First-principles data

Zr3Ni4Ge4 (Immm), shear strain of +3% between the [100] and [010] directions
functional: SCAN+rVV10
density of electronic states g(E) within roughly 0.4 eV on either side of the Fermi level: 0.403 states/eV per atom

Rh4CoNiZn6 (I4/mmm)
functional: PBEsol
density of electronic states g(E) within roughly 0.4 eV on either side of the Fermi level: 0.894 states/eV per atom
spin polarization P close to the Fermi level: -19.25 %
largest local magnetic moment (spin contribution): 0.636 μB

Cd4Sn3Se2Te5 (R3m), on the lattice of Pb4Sn3Se2Te5
functional: PBEsol
density of electronic states g(E) within roughly 0.4 eV on either side of the Fermi level: 0.259 states/eV per atom

NbCrSe5 (P21/m)
functional: LDA
density of electronic states g(E) within roughly 0.4 eV on either side of the Fermi level: 0.320 states/eV per atom
spin polarization P close to the Fermi level: 49.37 %
largest local magnetic moment (spin contribution): 2.890 μB

TaW3S5Te3 (P3m1), ε_biax = -2.25% in the (0001) plane
functional: r2SCAN+D3(BJ)
density of electronic states g(E) within roughly 0.4 eV on either side of the Fermi level: 0.220 states/eV per atom
E_strained − E_unstrained: 16.50 meV per atom
average in-plane stress (tensile positive): -5.834 GPa

Nb4O5 (P42/nmc), ε_biax = -1.2% in the (100) plane
functional: MS2
density of electronic states g(E) within roughly 0.4 eV on either side of the Fermi level: 0.281 states/eV per atom

alpha-CV2, +2% [100] uniaxial strain, lateral dimensions fixed
functional: r²SCAN
density of electronic states g(E) within roughly 0.4 eV on either side of the Fermi level: 0.611 states/eV per atom
E_strained − E_unstrained: 5.667 meV per atom
tension-positive uniaxial stress: 8.280 GPa

CoIrPt4Al8 (C2/m), (010) plane strained biaxially by -2.4%, remaining dimensions unchanged
functional: r²SCAN
density of electronic states g(E) within roughly 0.4 eV on either side of the Fermi level: 0.160 states/eV per atom
E_strained − E_unstrained: 24.09 meV per atom
average in-plane stress (tensile positive): -11.49 GPa

TiCo6Si5 (Cmmm), at 6 GPa
functional: HISS
density of electronic states g(E) within roughly 0.4 eV on either side of the Fermi level: 0.127 states/eV per atom
spin polarization P close to the Fermi level: 99.61 %
largest local magnetic moment (spin contribution): 1.251 μB

Ti3C2As (P63/mmc), ε_biax = -2% in the (10-10) plane
functional: r2SCAN+D3(BJ)
density of electronic states g(E) within roughly 0.4 eV on either side of the Fermi level: 0.376 states/eV per atom
E_strained − E_unstrained: 9.802 meV per atom
average in-plane stress (tensile positive): -7.398 GPa

Ta8SeS3 (I4mm), under 3 GPa
functional: BEEF-vdW
density of electronic states g(E) within roughly 0.4 eV on either side of the Fermi level: 0.554 states/eV per atom

Ag4Co3IrTe8 (R-3m), (0001) plane strained biaxially by -3%, remaining dimensions unchanged
functional: r²SCAN
density of electronic states g(E) within roughly 0.4 eV on either side of the Fermi level: 0.364 states/eV per atom
E_strained − E_unstrained: 19.74 meV per atom
average in-plane stress (tensile positive): -4.228 GPa

Cr4CP3 (C2)
functional: optB88-vdW
density of electronic states g(E) within roughly 0.4 eV on either side of the Fermi level: 0.701 states/eV per atom

In3Ga3PSb5 (Pmm2)
functional: LDA
density of electronic states g(E) within roughly 0.4 eV on either side of the Fermi level: 0.421 states/eV per atom

CrCoPt6 (P4mm), +1% biaxial strain in the (001) plane
functional: r2SCAN+rVV10
density of electronic states g(E) within roughly 0.4 eV on either side of the Fermi level: 0.998 states/eV per atom
largest local magnetic moment (spin contribution): 3.253 μB

PtTiNb2S8 (P3m1), under 1.5 GPa
functional: rev-vdW-DF2
density of electronic states g(E) within roughly 0.4 eV on either side of the Fermi level: 0.385 states/eV per atom

Fe3Au8 (C2/m), lattice fixed to that of Fe3Pd8
functional: PBEsol
density of electronic states g(E) within roughly 0.4 eV on either side of the Fermi level: 0.786 states/eV per atom
spin polarization P close to the Fermi level: -65.01 %
modulus of rigidity (Hill average): 62.64 GPa
Hill-averaged Young's modulus: 176.1 GPa
largest local magnetic moment (spin contribution): 2.894 μB
Hill-averaged Poisson ratio: 0.406

Tl2BiO5 (C2/c)
functional: PBEsol
density of electronic states g(E) within roughly 0.4 eV on either side of the Fermi level: 0.208 states/eV per atom

Cr3GaC2 (P63/mmc)
functional: AM05
density of electronic states g(E) within roughly 0.4 eV on either side of the Fermi level: 0.997 states/eV per atom
spin polarization P close to the Fermi level: 15.30 %
largest local magnetic moment (spin contribution): 1.159 μB

Ti2CrIr2CuGa2 (P-4m2), P-4m2-type order, 100% pairs of dissimilar atoms
functional: BEEF-vdW
density of electronic states g(E) within roughly 0.4 eV on either side of the Fermi level: 0.505 states/eV per atom
spin polarization P close to the Fermi level: -32.60 %
largest local magnetic moment (spin contribution): 1.748 μB

PbHg3Te4 (Amm2), Amm2 site ordering
functional: r²SCAN
density of electronic states g(E) within roughly 0.4 eV on either side of the Fermi level: 0.218 states/eV per atom

Rh4IrPtAl6 (P4/mmm)
functional: PBEsol
density of electronic states g(E) within roughly 0.4 eV on either side of the Fermi level: 0.312 states/eV per atom

Pt5Cu2Al7 (Cmmm)
functional: BEEF-vdW
density of electronic states g(E) within roughly 0.4 eV on either side of the Fermi level: 0.254 states/eV per atom

LTO La2CuO4, uniaxially strained by +3% along [010]
functional: vdW-DF
density of electronic states g(E) within roughly 0.4 eV on either side of the Fermi level: 0.139 states/eV per atom